Calculations on CsMg4PAs2 in P4/mmm with GW (G0W0 from HSE06) yield a computed E_gap of 2.22 eV.
Calculations on Bi2S2Se in Immm with r2SCAN yield a computed E_gap of 1.05 eV.
With LAK, we obtain for Pb2CaSbBr2Cl in P4/mmm a computed E_gap of 0.00 eV.
With GW (G0W0 from r2SCAN), we obtain for MgAs2 in I4_122 a computed E_gap of 1.61 eV.